Computed values

r2SCAN+rVV10 gives orthorhombic antipolar HfO<sub>2</sub> (space group No. 61, Pbca) containing gadolinium on 6.25% of its cation sites and charge-balancing oxygen vacancies on 1.56% of its O sites (stress-free, Hf<sub>30</sub>Gd<sub>2</sub>O<sub>63</sub> SQS supercell, one configuration) a mean Bader net atomic charge on gadolinium of 2.21 e, a mean Bader net atomic charge on hafnium of 2.73 e and a mean Bader net atomic charge on oxygen of -1.37 e.
r2SCAN on r2SCAN+rVV10 geometries predicts that an N atom (in C9H23HfN2O; bonded to 2 C and Hf; one of 2 alike) of the adsorbed product of the step O-Hf(NEtMe)3* + iPrOH → O-Hf(NEtMe)2(OiPr)* + HNEtMe (earlier: Hf(NEtMe)4 binds at O-H and loses NEtMe as HNEtMe) on α-cristobalite SiO<sub>2</sub>(101) with 4.9 Q³ silanols/nm² (adsorbed at an areal density of 0.61/nm²) (remark: the product may have lower forms) has a Bader atomic charge q(N) in the electronic ground state of -1.29 e, a Bader charge on N in the core-hole state, including the charge of the hole of -1.20 e, an increase in the adsorbate's Bader electron population with the core hole (an overestimate of the charge transfer) of 0.11 and a spread of the N 1s initial-state shifts across like atoms (highest minus lowest) of 0.22 eV.